Crystal	Case	Functional	Remark	lg of the rate of uptake on Si3N4 divided by the rate of uptake on SiO2, T = 250 °C
amorphous Si3N4 with 4.3 NH2 and 4.3 NH per nm² versus amorphous SiO2 with 4.1 OH per nm²	initial uptake of MoCl5 after the inhibitor (dimethylamino)trimethylsilane (100 Pa; a full layer wherever it stays), precursor at 10 Pa	transition-state theory on HSE06-D3(BJ)//r2SCAN+rVV10 (no better than guessing on published processes)	r2SCAN+rVV10 missed its lab check on sticking probabilities; first steps on ideal surfaces, not a film's selectivity; one patch of a glass that a learned potential made; the slab has a lower form; this approach missed its lab check on selectivity	15.2